Simulation summary

crystal; space group; theory; E_f [eV atom⁻¹]; measured
Laves phase Bi2Rb; -; HSE06, corrected for spin-orbit coupling; -0.33; -
La2CoGa2; P-1; DFT-r2SCAN; -0.44; -
orthorhombic Al3Y3Si; Imm2, #44; DFT-r2SCAN; -0.58; -
C31H24N9O; P1; r2SCAN+rVV10; 0.10; -
Nb2Mn3Ir; C2; DFT-r2SCAN; -0.27; -
triclinic C14H16CoO9; P-1, #2; r2SCAN+rVV10; -0.54; -
monoclinic Cr2YBaO8; C2, #5; r2SCAN+U; -2.56; -
La2GeSi; C2/m; DFT-r2SCAN; -0.87; -
rhombohedral antimony arsenide; R3m, #160; vdW-DF-cx; -0.01; -
AcCoPuO6; C2; r2SCAN+U; -2.63; -
triclinic Pd3CaRb2F12; P-1, #2; DFT-r2SCAN; -2.31; -
hexagonal ferric selenite; P63/m, #176; DFT (LDA); -1.11; Fe2(SeO3)3 (phase not stated): formation enthalpy -1.2631 eV/atom (298 K)
MnZr6Br12; R-3; r2SCAN+rVV10; -1.43; -
monoclinic Au3Cs8Br4; C2/m, #12; r2SCAN+rVV10; -1.15; -
chalcopyrite cadmium tin phosphide; -; MS2; -0.08; formation enthalpy -89.8 kJ/mol, or -0.233 eV/atom
tetragonal RuBaB; P4/nmm, #129; r2SCAN+rVV10; -0.28; -